| Compound | Space group | System | Method | Work of adhesion W_ad on Zn(0001) (r2SCAN) [J/m²] |
|---|---|---|---|---|
| hexagonal Ti4Mn3Fe5 | P-6m2 | partner: Zn(0001), face: (0 0 1) | r2SCAN meta-GGA | 3.29 |